Simulation summary

LiTbW2O8 (C2) by HSE (remark: 4f levels left out) -> calculated Eg 5.42 eV